compound & space group & theory & remark & single-crystal elastic constant C44 [GPa] & isotropic Poisson ratio (VRH) \\
\hline
ZrVAs2 & P63mc & SevenNet-l3i5 (machine-learned potential) & not the ground state & 88.91 & 0.334 \\